Calculated properties

[HSE06 on r2SCAN geometries] amorphous In-Ga-Zn-O (In:Ga:Zn = 3:1:1), O atom (of a hydroxyl; neighbours Zn at 2.12 Å (which has 4 O), In at 2.22 Å (6 O), In at 2.23 Å (5 O); H at 0.975 Å; 0.97 Å from the defect) at interstitial H (charge +1; as a hydroxyl; nearest metals In at 2.5 Å, Zn at 2.6 Å, In at 2.8 Å, In at 2.8 Å and Zn at 2.8 Å) (remark: such values missed their lab check; a learned potential made the glass; includes a lasting rearrangement of the glass): ¹⁷O quadrupolar coupling constant C_Q = -5.95 MHz, asymmetry parameter η of the electric field gradient tensor = 0.23
[HSE06 on r2SCAN geometries] InGaZnO4 (amorphous, quench rate = 3 K/ps), O atom (bonded to 1 In, 2 Ga and 1 Zn at 1.86 to 2.35 Å), pristine structure from quench run 7 (remark: such values missed their lab check; a learned potential made the glass): ¹⁷O quadrupolar coupling constant C_Q = 2.92 MHz
[HSE06 on r2SCAN geometries] amorphous In-Ga-Zn oxide (In:Ga:Zn = 3:1:2), O atom (bonded to 1 In and 3 Zn at 1.96 to 2.14 Å), defect-free, quenched sample 4 (remark: such values missed their lab check; a learned potential made the glass): ¹⁷O quadrupolar coupling constant C_Q = 3.50 MHz
[LAK on r2SCAN geometries] amorphous In-Ga-Zn-O (In:Ga:Zn = 1:4:1), O atom (bonded to 3 Ga; 3.74 Å from the defect) at interstitial H (charge +1; as a hydroxyl; nearest metals Ga at 2.3 Å, Zn at 2.5 Å, Ga at 2.5 Å, Ga at 2.5 Å and Zn at 2.8 Å) (remark: such values missed their lab check; a learned potential made the glass): ¹⁷O quadrupolar coupling constant C_Q = 3.74 MHz
[HSE06 on r2SCAN geometries] amorphous In-Ga-Zn-O (In:Ga:Zn = 4:2:3), O atom (bonded to 2 In and 2 Ga; to 1 In and 2 Ga without the defect; 3.97 Å from the defect) at an O vacancy (charge +2; the missing O was bonded to 1 In, 2 Ga and 1 Zn; nearest metals In at 2.2 Å, Ga at 2.2 Å, Ga at 2.4 Å, Zn at 3.1 Å and Ga at 3.2 Å) (remark: such values missed their lab check; a learned potential made the glass; the structure isn't a minimum in HSE06): ¹⁷O quadrupolar coupling constant C_Q = 4.01 MHz